Computed values

r2SCAN gives substitutional Ga on the Fe site in L12 Fe3Pt (sublattice concentration 1/24) (remark: doubtful: the cells may differ in a second way, such as a distortion that only some of them made, so their differences needn't come from the stated change) a N(E) within ~0.4 eV of E_F of 0.699 states/eV per atom, a spin polarization near the Fermi level of -69.25 %, a net spin magnetic moment per cell of 70.94 Bohr magnetons and a largest single-site spin moment (m_max) of 3.189 Bohr magnetons. r²SCAN+rVV10 gives substitutional Pb on the Ge site in trigonal Sc3NiGa3Ge2 (P31m, No. 157) (sublattice concentration 1/6) a substitutional energy of 1.54 eV. PBEsol predicts that the (010) surface plane of orthorhombic Pt5PdGe2Si (Amm2, No. 38) (d_slab = 11.4 Å) has a γ_surf of 1.50 J m⁻². HSE06 gives substitutional Ga on the B site (site 3 of 3) in orthorhombic Hf2B3 (Cmcm, No. 63) (sublattice concentration 1/30) a N(E) within ~0.4 eV of E_F of 0.193 states/eV per atom. TPSS predicts that pyrite-type lead dioxide has a calculated energy gap between occupied and unoccupied states of 0.000 eV. r2SCAN predicts that the (100) surface plane of monoclinic Ag2Zn8Ga (C2/m, No. 12) (d_slab = 20.1 Å) has a γ_surf of 1.10 J m⁻². SOGGA predicts that substitutional Cd on the vanadium site (12-fold site) in tetragonal V3B2 (P4/mbm, No. 127) (sublattice concentration 1/18) has a N(E) within ~0.4 eV of E_F of 0.434 states/eV per atom. vdW-DF-cx gives the (11-20) surface plane of trigonal CoCu2Al3 (P3m1, No. 156) (d_slab = 8.2 Å) a WF of 4.03 eV. LDA gives triclinic K2Li2TiS4 (P1, No. 1) a formation enthalpy of -1.36 eV/atom. PBEsol predicts that FeCuO (P4/nmm) (remark: not the ground state) has a N(E) within ~0.2 eV of E_F of 0.654 states/eV per atom, a spin polarization near the Fermi level of -34.68 % and a largest single-site spin moment (m_max) of 2.810 Bohr magnetons. SevenNet-l3i5 (machine-learned potential) predicts that monoclinic CuI2Br (P2_1/m, No. 11) has a compression modulus of 14 GPa. PBEsol gives substitutional Na on the Ca site in cubic CaAgCu4 (F-43m, No. 216) (sublattice concentration 1/4) a N(E) within ~0.4 eV of E_F of 0.353 states/eV per atom. PBEsol gives a neutral Al-site vacancy (next to 4 P) in monoclinic Ga3Al3P4As2 (Cm, No. 8) (supercell size: 36 atoms, reference: pure elements) (remark: doubtful) a formation energy E_f of 4.68 eV. PET-OMat-S (machine-learned potential) gives tetragonal molybdenum trioxide (P4/nmm, No. 129) a G_Hill of 61.23 GPa, a Hill-averaged Young's modulus of 147.8 GPa, a second-order elastic constant C11 of 262.2 GPa, a second-order elastic constant C12 of 137.2 GPa, a second-order elastic constant C13 of 50.06 GPa and a second-order elastic constant C33 of 51.21 GPa. rev-vdW-DF2 predicts that a sheet of trigonal hafnium tungstate (P-3m1, No. 164) (N = 2 layers) has a VBM depth below vacuum of 9.15 eV. r²SCAN+SOC gives tetragonal Ca4Au3Sb (I4/mmm, No. 139) a N(E) within ~0.4 eV of E_F of 0.402 states/eV per atom. PBEsol gives the (010) surface plane of orthorhombic ordered Mg0.5Zn0.5Te (Pna2_1, No. 33) (d_slab = 8.9 Å) a VBM depth below vacuum of 5.65 eV. HSE06 predicts that the (110) surface plane of monoclinic Sr3Au4Cu2 (C2/m, No. 12) (d_slab = 8.3 Å) has a N(E) within ~0.2 eV of E_F of 0.335 states/eV per atom. HSE06 gives a neutral Ta vacancy in Zr2TaGe2 (P4/mbm) (40-atom cell) a N(E) within ~0.4 eV of E_F of 0.390 states/eV per atom. MS1 gives neutral antisite Au on the Zn sublattice in orthorhombic Mg3Au2Zn2 (Cmmm, No. 65) (supercell size: 28 atoms) (remark: doubtful) a N(E) within ~0.4 eV of E_F of 0.260 states/eV per atom. r2SCAN predicts that the (11-20) surface plane of trigonal MgCrF6 (P312, No. 149) (d_slab = 4.8 Å) has a γ_surf of 0.37 J m⁻². PBEsol gives the (010) surface plane of orthorhombic gallium tantalate (Pna2_1, No. 33) (d_slab = 13.9 Å) an electron affinity of 4.84 eV. r²SCAN+D3(BJ) gives a sheet of Lu2CCl2 (R-3m) (1 layer) a cleavage energy of 0.26 J m⁻². r²SCAN+rVV10 predicts that the (110) surface plane of half-Heusler TiNiGe (F-43m, No. 216) (d_slab = 9.9 Å) (remark: doubtful: the gap is so narrow that the bands may be crossed or inverted) has a calculated bandgap energy of 0.13 eV. r²SCAN+rVV10 predicts that Hg substituting for Cu in 2H-ScCuO2 (P63/mmc) (1 in 8) has a calculated largest energy gap near the Fermi level of 1.069 eV and a calculated energy gap between occupied and unoccupied states of 0.203 eV. In the lab, undoped ScCuO2 (phase not stated) shows an optical gap of 3.3 eV. MACE-MPA-0 (machine-learned potential) predicts that a neutral Sr-site vacancy in tetragonal strontium metatantalate (P4/mmm, No. 123) (supercell size: 36 atoms, reference: pure elements) has a formation energy E_f of 7.82 eV. PBEsol predicts that the (101) surface plane of tetragonal Rb2VF2Br4 (I4/mmm, No. 139) (d_slab = 11.6 Å) has a magnetization M of 0.11 μB/atom. r²SCAN+D3(BJ) predicts that the (001) surface plane of cubic CaInF6 (Fm-3m, No. 225) (d_slab = 12.9 Å) has a WF of 10.06 eV. HSE06 gives the (11-20) surface plane of trigonal CaAg2Se2 (P-3m1, No. 164) (d_slab = 8.6 Å) a calculated bandgap energy of 1.75 eV. r2SCAN gives substitutional Sb on the Te site in orthorhombic MgCdSTe (Pmm2, No. 25) (sublattice concentration 1/8) a net spin magnetic moment per cell of 1 Bohr magnetons and a largest single-site spin moment (m_max) of 0.299 Bohr magnetons. PBEsol predicts that zinc-blende cadmium sulfide (F-43m, No. 216) has a calculated bandgap energy of 1.01 eV. In the lab, it shows a band gap of 2.4 eV (sphalerite). PBEsol gives substitutional Fe on the Mn site in cubic CaMnF6 (Fm-3m, No. 225) (sublattice concentration 1/4) a substitutional energy of 2.47 eV.